Task: estimate the PBEsol result for hexagonal Ag$_2$CuIn in P$\bar{6}$m2 (at 4 GPa).
Answer: calculated bandgap 0.00 eV

Q: What does B3LYP give for orthorhombic Pb$_2$PNbO$_6$ in Pmm2 (remark: doubtful: the step to a band edge, which was taken from another method's bands, may not hold here)?
A: The calculated bandgap is 0.98 eV.

When unstrained WS2 (2H, P63/mmc) is measured, the band gap is 1.3 eV (bulk).
Q: What does PBE0@PBE give for WS2 in P63/mmc (+1.2% biaxial strain in the (0001) plane)?
A: The calculated bandgap is 1.98 eV.

Experimentally, LaY (phase not stated) at ambient pressure has a band gap of 0 eV (a metal, no gap).
Q: What does LDA give for rhombohedral LaY in R$\bar{3}$m (at 4 GPa)?
A: The calculated bandgap is 0.00 eV.

Task: estimate the PBEsol result for rhombohedral Bi$_2$FeAlO$_6$ in R3 (remark: doubtful).
Answer: calculated bandgap 0.77 eV

Task: estimate the r2SCAN result for monoclinic Sn$_2$Ge$_2$SeTe$_3$ in Cm (+1.5% uniaxial strain along [001]).
Answer: calculated bandgap 0.30 eV

Q: What does HSE06@PBE give for a free-standing 2D crystal of GeSb$_2$Se$_4$?
A: The calculated bandgap is 0.49 eV.

Q: What does HSE06 give for rhombohedral MnZnO$_3$ in R32 (+3% biaxial strain in the (0001) plane)?
A: The calculated bandgap is 2.97 eV.